non-crystalline InGaZnO4 formed by cooling at 270 kelvin per picosecond, In atom (neighbours O at 2.11, 2.15, 2.18, 2.29 and 2.55 Å; nearest metal In at 2.83 Å; 4.73 Å from the defect) with the most spin in its sphere at an O vacancy holding one H (charge 0; as H on metal; the missing O was bonded to 1 In, 1 Ga and 1 Zn; nearest metals Zn at 1.4 Å, Ga at 2.0 Å, In at 3.0 Å, In at 3.2 Å and Ga at 3.3 Å) by DFT (r2SCAN) (remark: a learned potential made the glass; it may ionize in a larger cell; this form is never the stable one in HSE06) => Ns↑ − Ns↓ in the atom's PAW sphere 0.099 electrons, on-site p spin magnetisation within the PAW radius 0.063 electrons, d-projected spin population within the atomic PAW sphere 0.009 electrons
amorphous In-Ga-Zn oxide (In:Ga:Zn = 3:1:2), Zn atom (neighbours O at 1.91, 1.94, 2.00 and 2.04 Å; nearest metal In at 3.05 Å; 4.03 Å from the defect) at interstitial H (charge 0; as H on metal; nearest metals Zn at 1.9 Å, In at 2.1 Å, In at 2.4 Å, Zn at 2.8 Å and In at 3.3 Å) by HSE06 on r2SCAN geometries (remark: a learned potential made the glass; the structure isn't a minimum in HSE06; this form is never the stable one in HSE06) => Ns↑ − Ns↓ in the atom's PAW sphere -0.001 electrons, on-site p spin magnetisation within the PAW radius 0.003 electrons, d-projected spin population within the atomic PAW sphere 0.007 electrons
a-In-Ga-O (cation ratio In:Ga = 1:5), O atom (neighbours Ga at 1.82 Å (which has 3 O), Ga at 2.04 Å (5 O), In at 2.14 Å (5 O); 3.03 Å from the defect) at an O vacancy (charge +1; the missing O was bonded to 3 Ga; nearest metals Ga at 1.8 Å, Ga at 2.2 Å, Ga at 2.4 Å, Ga at 3.4 Å and Ga at 3.5 Å) by LAK on r2SCAN geometries (remark: a learned potential made the glass; this form is never the stable one in HSE06) => Ns↑ − Ns↓ in the atom's PAW sphere 0.004 electrons, on-site p spin magnetisation within the PAW radius 0.062 electrons
amorphous In-Ga-Zn-O (In:Ga:Zn = 1:2:1), Ga atom (neighbours O at 1.82, 1.88 and 1.92 Å; nearest metal Zn at 3.17 Å; 1.9 Å from the defect) with the most spin in its sphere at an O vacancy (charge +1; the missing O was bonded to 1 In, 1 Ga and 1 Zn; nearest metals Ga at 1.9 Å, Zn at 2.3 Å, In at 2.5 Å, Ga at 3.2 Å and Zn at 3.2 Å) by LAK on r2SCAN geometries (remark: a learned potential made the glass; this form is never the stable one in HSE06) => Ns↑ − Ns↓ in the atom's PAW sphere 0.105 electrons, on-site p spin magnetisation within the PAW radius 0.081 electrons, d-projected spin population within the atomic PAW sphere 0.006 electrons
Ga2O3 in the amorphous state, O atom (neighbours Ga at 1.88 Å (which has 5 O), Ga at 1.91 Å (3 O), Ga at 2.02 Å (5 O); 2.14 Å from the defect) at an O vacancy (charge +1; the missing O was bonded to 3 Ga; nearest metals Ga at 1.7 Å, Ga at 2.1 Å, Ga at 2.4 Å, Ga at 2.6 Å and Ga at 3.3 Å) by DFT (r2SCAN) (remark: a learned potential made the glass; this form is never the stable one in HSE06) => Ns↑ − Ns↓ in the atom's PAW sphere 0.006 electrons, on-site p spin magnetisation within the PAW radius 0.064 electrons
amorphous In-Ga-Zn-O (In:Ga:Zn = 2:1:1), Zn atom (neighbours O at 1.92, 1.94 and 2.04 Å; nearest metal Ga at 2.62 Å; 4.61 Å from the defect) at an O vacancy holding one H (charge 0; as H on metal; the missing O was bonded to 3 In and 1 Ga; nearest metals In at 1.8 Å, In at 2.4 Å, Ga at 2.5 Å, In at 3.5 Å and In at 3.6 Å) by HSE06 on r2SCAN geometries (remark: a learned potential made the glass; this form is never the stable one in HSE06) => Ns↑ − Ns↓ in the atom's PAW sphere 0.064 electrons, on-site p spin magnetisation within the PAW radius 0.071 electrons, d-projected spin population within the atomic PAW sphere 0.011 electrons
amorphous In-Ga-Zn-O (In:Ga:Zn = 2:1:3), Zn atom (neighbours O at 1.90, 1.92, 1.99 and 2.12 Å; nearest metal Ga at 2.83 Å; 6.59 Å from the defect) at an O vacancy (charge +1; the missing O was bonded to 3 In and 1 Zn; nearest metals In at 2.3 Å, In at 2.4 Å, Zn at 2.5 Å, In at 2.8 Å and Ga at 3.0 Å) by HSE06 on r2SCAN geometries (remark: a learned potential made the glass; this form is never the stable one in HSE06) => Ns↑ − Ns↓ in the atom's PAW sphere -0.001 electrons, on-site p spin magnetisation within the PAW radius -0.001 electrons, d-projected spin population within the atomic PAW sphere 0.003 electrons
amorphous In-Ga-Zn oxide (In:Ga:Zn = 4:1:1), O atom (neighbours Zn at 1.94 Å (which has 4 O), Zn at 2.00 Å (4 O), Zn at 2.16 Å (5 O), In at 2.18 Å (6 O); H at 2.21 Å; 2.21 Å from the defect) with the most spin in its sphere at interstitial H (charge 0; as H on metal; nearest metals Zn at 1.7 Å, In at 2.7 Å, In at 2.7 Å, In at 2.8 Å and In at 3.0 Å) by LAK on r2SCAN geometries (remark: a learned potential made the glass; this form is never the stable one in HSE06) => Ns↑ − Ns↓ in the atom's PAW sphere 0.008 electrons, on-site p spin magnetisation within the PAW radius 0.253 electrons